compound & case & method & Wiberg bond order from Fe to the ligand's amine N & Wiberg bond order from Fe to hydroxide & lowest Wiberg bond order from Fe to water & highest Wiberg bond order from Fe to water \\
\hline
[Fe(C2H8N2)(OH)(H2O)3]2+ (solvent: water) & octahedral, sextet, ligand bound by 2 amine N; ligand, in any protonation state: ethylenediamine & ωB97M-V/SMD//B3LYP-D4 with no outer waters & 0.29 & 0.66 & 0.15 & 0.20 \\